| formula | symmetry | case | functional | remark | result |
|---|---|---|---|---|---|
| alpha-berlinite (aluminium phosphate) | - | shear strain of +1.2% between the [1-100] and [11-20] directions | optB88-vdW | doubtful | hole mass (harmonic mean over directions) 3.878 m_e |
| H2O | P42nm | +2.4% uniaxial strain along [001] | rev-vdW-DF2 | - | hole mass (harmonic mean over directions) 2.360 m_e; energy relative to the unstrained cell 0.134 meV/atom; uniaxial stress, positive in tension 0.520 GPa |
| ordered Ge0.25Si0.75C | No. 156 | ε_[0001] = +1.5%, uniaxial | GLLB-SC | - | hole mass (harmonic mean over directions) 0.692 m_e |
| ordered CuIn0.5Ga0.5O2 | No. 12 | - | r2SCAN | doubtful | hole mass (harmonic mean over directions) 2.931 m_e |
| CsPbI3 | I4/mcm | - | AM05 | - | hole mass (harmonic mean over directions) 0.225 m_e |
| ordered Si0.5Ge0.5 | No. 12 | - | GLLB-SC | - | hole mass (harmonic mean over directions) 0.148 m_e |
| InBN2 | No. 156 | - | PBEsol | - | hole mass (harmonic mean over directions) 0.376 m_e |
| ordered CdS0.8Se0.2 | No. 8 | +3% (010) biaxial strain | r2SCAN | - | hole mass (harmonic mean over directions) 0.344 m_e; energy relative to the unstrained cell 12.14 meV/atom; mean in-plane stress, positive in tension 2.639 GPa |
| YGaN2 | No. 141 | - | MS2 | doubtful | hole mass (harmonic mean over directions) 0.559 m_e |
| SiO2 (silicon dioxide) | No. 9 | ε_[100] = -4.5%, uniaxial | r2SCAN | doubtful | hole mass (harmonic mean over directions) 2.080 m_e |
| LaScS3 | No. 62 | -1.5% (010) biaxial strain | PBE | - | hole mass (harmonic mean over directions) 0.496 m_e |
| BaCaLuAsO6 | P42/mmc | -1% biaxial strain in the (001) plane | PBE | doubtful | hole mass (harmonic mean over directions) 1.311 m_e; energy relative to the unstrained cell 2.895 meV/atom |
| LiBiI4 | No. 74 | -1% (001) biaxial strain | r2SCAN | doubtful | hole mass (harmonic mean over directions) 0.794 m_e |
| BaSrZrPbO6 | No. 47 | - | LDA | doubtful | hole mass (harmonic mean over directions) 1.129 m_e |
| WMoS4 | P-6m2 | - | vdW-DF | - | hole mass (harmonic mean over directions) 0.848 m_e |
| CuInSSe | No. 9 | - | PBE+U | - | hole mass (harmonic mean over directions) 0.295 m_e |
| LaLuSe3 | C2/m | - | PBEsol | - | hole mass (harmonic mean over directions) 0.324 m_e |
| ordered Sc0.6Al0.4N | No. 12 | -3% (100) biaxial strain | PBEsol | doubtful: the gap is so narrow that the bands may be inverted | hole mass (harmonic mean over directions) 0.413 m_e |
| cubic caesium antimonide | - | - | LDA | - | hole mass (harmonic mean over directions) 0.633 m_e |
| Sn4S7Se | Cm | -2% uniaxial strain along [001] | LDA | - | hole mass (harmonic mean over directions) 0.582 m_e; energy relative to the unstrained cell 3.390 meV/atom; uniaxial stress, positive in tension -2.491 GPa |
| Zr3HfO8 | Pmmm | - | r2SCAN | doubtful | hole mass (harmonic mean over directions) 0.708 m_e |
| cubic BaTiO3 | Pm-3m | +2% uniaxial strain along [001] | GLLB-SC | doubtful | hole mass (harmonic mean over directions) 1.247 m_e |
| α-PbO2-type stannic oxide | - | - | r2SCAN | doubtful | hole mass (harmonic mean over directions) 2.238 m_e |
| NaH4N3C3O4 | No. 2 | ε_[001] = +2%, uniaxial | PBE+D3(BJ) | doubtful | hole mass (harmonic mean over directions) 6.575 m_e |